Simulation summary

1. BiTaO4 (Pnna), Sb on Bi's site: r²SCAN, against HSE06's band edges donor energy level below the bottom of the conduction band 3.39 eV